DFT results

formula  space group  functional  result
C12H13NOS  P2_1  r2SCAN+rVV10  electron DOS mass mde 7.7 m0; effective density of states for electrons at T = 300 K 5.3e+20 cm^-3; energy distance from the lowest conduction band to the next 0.10 eV; mdh* 26 m0; effective valence band density of states (300 K) 3.3e+21 cm^-3; ΔE(VB1–VB2) 0.00 eV
PbAlSbO6  P-31c  DFT-r2SCAN  electron DOS mass mde 0.20 m0; effective density of states for electrons at T = 300 K 2.2e+18 cm^-3; energy distance from the lowest conduction band to the next 2.27 eV; hole mass 5.7 m0; mdh* 23 m0; effective valence band density of states (300 K) 2.8e+21 cm^-3
ordered Mg0.125Cd0.875Te  F-43m  r2SCAN+rVV10  electron DOS mass mde 0.11 m0; effective density of states for electrons at T = 300 K 9e+17 cm^-3; energy distance from the lowest conduction band to the next 0.80 eV; hole mass 0.62 m0; mdh* 1.8 m0; effective valence band density of states (300 K) 6.2e+19 cm^-3
ordered Na0.5Li0.5GaSe2  I-4  r2SCAN+rVV10  electron DOS mass mde 0.27 m0; effective density of states for electrons at T = 300 K 3.4e+18 cm^-3; energy distance from the lowest conduction band to the next 0.88 eV; hole mass 0.80 m0; mdh* 0.80 m0; effective valence band density of states (300 K) 1.8e+19 cm^-3
Rb2KScF6  I4/m  DFT-r2SCAN  electron DOS mass mde 0.54 m0; effective density of states for electrons at T = 300 K 9.8e+18 cm^-3; energy distance from the lowest conduction band to the next 0.31 eV; hole mass 25 m0; mdh* 31 m0; effective valence band density of states (300 K) 4.2e+21 cm^-3
lithium tartrate (C4H4Li2O6)  Cc  r2SCAN+rVV10  electron DOS mass mde 6.8 m0; effective density of states for electrons at T = 300 K 4.4e+20 cm^-3; energy distance from the lowest conduction band to the next 0.11 eV; hole mass 13 m0; mdh* 15 m0; effective valence band density of states (300 K) 1.4e+21 cm^-3
Gd3(SeO3)4F  P6_3mc  DFT-r2SCAN  electron DOS mass mde 5.9 m0; effective density of states for electrons at T = 300 K 3.6e+20 cm^-3; energy distance to the next-lowest conduction band with the same spin orientation 0.00 eV; E_CBM(opposite spin) − E_CBM 0.14 eV; hole mass 3.0 m0; mdh* 1.9 m0
monazite-type cerium arsenate  -  r2SCAN+U  electron DOS mass mde 34 m0; effective density of states for electrons at T = 300 K 5e+21 cm^-3; energy distance to the next-lowest conduction band with the same spin orientation 0.00 eV; E_CBM(opposite spin) − E_CBM 0.58 eV; mdh* 26 m0; effective valence band density of states (300 K) 3.3e+21 cm^-3
(SCl3)(AsF6)  P2_12_12_1  r2SCAN+rVV10  electron DOS mass mde 13 m0; effective density of states for electrons at T = 300 K 1.1e+21 cm^-3; energy distance from the lowest conduction band to the next 0.00 eV; hole mass 16 m0; mdh* 14 m0; effective valence band density of states (300 K) 1.3e+21 cm^-3
K2GaI3  Immm  r2SCAN+rVV10  electron DOS mass mde 1.8 m0; effective density of states for electrons at T = 300 K 5.8e+19 cm^-3; energy distance from the lowest conduction band to the next 0.23 eV; hole mass 0.95 m0; mdh* 4.5 m0; effective valence band density of states (300 K) 2.4e+20 cm^-3
SrGe6N8  Imm2  DFT-r2SCAN  electron DOS mass mde 1.7 m0; effective density of states for electrons at T = 300 K 5.5e+19 cm^-3; energy distance from the lowest conduction band to the next 0.34 eV; hole mass 1.7 m0; mdh* 4.0 m0; effective valence band density of states (300 K) 2e+20 cm^-3
C10H18N4O4S3  P-1  r2SCAN+rVV10  electron DOS mass mde 5.2 m0; effective density of states for electrons at T = 300 K 3e+20 cm^-3; energy distance from the lowest conduction band to the next 0.03 eV; hole mass 4.3 m0; mdh* 4.0 m0; effective valence band density of states (300 K) 2e+20 cm^-3
Fr2Se2O5  Cm  r2SCAN+rVV10  electron DOS mass mde 3.2 m0; effective density of states for electrons at T = 300 K 1.4e+20 cm^-3; energy distance from the lowest conduction band to the next 0.64 eV; hole mass 6.0 m0; mdh* 7.1 m0; effective valence band density of states (300 K) 4.8e+20 cm^-3
Rb3CeAc2Te6  C2/m  r2SCAN+rVV10  electron DOS mass mde 14 m0; effective density of states for electrons at T = 300 K 1.4e+21 cm^-3; energy distance to the next-lowest conduction band with the same spin orientation 0.00 eV; E_CBM(opposite spin) − E_CBM 0.27 eV; mdh* 18 m0; effective valence band density of states (300 K) 1.9e+21 cm^-3
Cr(NH3)2HP2O7·3H2O  P-1  r2SCAN+U+rVV10  electron DOS mass mde 17 m0; effective density of states for electrons at T = 300 K 1.7e+21 cm^-3; energy distance to the next-lowest conduction band with the same spin orientation 0.18 eV; mdh* 23 m0; effective valence band density of states (300 K) 2.8e+21 cm^-3; spacing between the uppermost valence band and the next one of like spin 0.07 eV
CsRbGa2As2O7  Imm2  DFT-r2SCAN  electron DOS mass mde 1.9 m0; effective density of states for electrons at T = 300 K 6.6e+19 cm^-3; energy distance from the lowest conduction band to the next 0.80 eV; hole mass 3.0 m0; mdh* 8.6 m0; effective valence band density of states (300 K) 6.4e+20 cm^-3